DFT results

Compound	Symmetry	Theory	Remark	Result
K<sub>2</sub>Ru<sub>4</sub>As<sub>3</sub>P	#38	LAK	doubtful: it includes the strain energy of another functional's geometry	formation energy -0.60 eV/atom
Fe<sub>2</sub>Pd<sub>3</sub>Pt<sub>2</sub>Ni	#38	PBEsol+SOC	-	density of states within about 0.2 eV of the Fermi level 1.009 states/eV per atom; largest spin moment on one atom 2.910 μB; largest orbital moment on one atom, in size 0.067 μB
YCu<sub>4</sub>Al<sub>2</sub>	#139	PBEsol	-	formation energy -0.36 eV/atom
Ti<sub>3</sub>Ag<sub>3</sub>Ni<sub>2</sub>	#166	PBEsol	-	formation energy 0.09 eV/atom